Calculated properties

Cs2PbZnBr6 (space group Pmm2) was studied in LDA, where its volume equals 33.6 Å3/atom.